Computed values

- dried amorphous SiO2 surface with strained, exposed Si and a free OH density of 1.4 nm⁻², surface O atom (bonded to Cl of the adsorbate; 1.3 Å above the adsorbate-free surface's top heavy atom) beside reacted ClF3 (split into ClFO (with O from the slab, with no bond to the surface) and 2 × F (on Si)), coverage 0.69 per nm²: r2SCAN+rVV10 (remark: one small patch, and a learned potential made the glass; the surface is metastable, as it has a lower form; other products may be lower) bond length O-Cl (to the adsorbate) 1.49 Å